Formula & Case & Theory & Remark & ¹⁷O quadrupolar coupling constant C_Q [MHz] \\
\hline
amorphous InGaZnO4 generated with a cooling rate of 270 K/ps & O atom (bonded to 1 In, 1 Ga and 2 Zn; 3.15 Å from the defect) at interstitial H (charge -1; as H on metal; nearest metals Ga at 1.6 Å, Ga at 2.0 Å, In at 2.6 Å, Zn at 3.5 Å and Zn at 3.5 Å) & HSE06 on r²SCAN geometries & such values missed their lab check; a learned potential made the glass; usually not the lowest form at this charge; the sign means little, as η is near 1 & -1.62 \\